First-principles data

crystal  case  functional  remark  result
a free-standing (101) film of 8 cation layers cut from tetragonal (P42/nmc) ZrO2  indexed on a 3.6 × 3.6 × 5.2 Å cell, with 4 × (O replaced by 2 F) on each face per 45 Å² cell  r²SCAN+rVV10  not checked against measurements; it may have no barrier to the lower form; only metastable  specific surface energy (mean of both faces, relative to the crystal and free HF and H2O at 0 K) -1.0 J/m²; ΔE vs. bulk m-phase (P21/c) and free HF and H2O at 0 K -112.7 meV per cation; oxygen-to-fluorine substitution energy of the bare film per O replaced by 2 F (reactant HF, byproduct H2O, negative if favorable) -1.732 eV; energy relative to the most stable structure found for this film 28 meV per cation; size of the vacuum-level shift from one face to the other 0.03 eV; change in ionization potential relative to the bare film (from the bulk VBM, averaged over both surfaces) 1.68 eV
unsupported 6-cation-layer HfO2 (100) slab cleaved from the monoclinic P21/c phase  both in-plane lattice parameters strained by +1.5%, bare faces  r²SCAN+rVV10  not checked against measurements  specific surface energy (mean of both faces, relative to the equally strained crystal) 2.1 J/m²; total energy referenced to the zero-strain bulk monoclinic phase (space group P21/c) 643.3 meV per cation; energy of the equally strained parent crystal relative to the unstrained bulk monoclinic (P21/c) phase 20.1 meV per cation; size of the vacuum-level shift from one face to the other 0.00 eV